Computed values

gaseous YCl2(NEt2), name: dichloro(diethylamido)yttrium by binary-encounter-Bethe (BEB) theory on G0W0 levels//ωB97X-D3(BJ) (remark: not checked against measurements) -> electron-impact ionization rate coefficient (Maxwellian electrons, kT = 2 eV) 7.7e-16 m³/s, electron-impact ionization rate coefficient (Maxwellian electrons, kT = 3 eV) 5.9e-15 m³/s, electron-impact ionization rate coefficient (Maxwellian electrons, kT = 5 eV) 3.7e-14 m³/s, electron-impact ionization rate coefficient (Maxwellian electrons, kT = 10 eV) 1.9e-13 m³/s
gaseous GaClBr, name: bromochlorogallium by binary-encounter-Bethe (BEB) theory on G0W0 levels//ωB97X-D3(BJ) (remark: not checked against measurements) -> electron-impact ionization rate coefficient (Maxwellian electrons, kT = 2 eV) 3.5e-16 m³/s, electron-impact ionization rate coefficient (Maxwellian electrons, kT = 3 eV) 2.8e-15 m³/s, electron-impact ionization rate coefficient (Maxwellian electrons, kT = 5 eV) 1.8e-14 m³/s, electron-impact ionization rate coefficient (Maxwellian electrons, kT = 10 eV) 8.5e-14 m³/s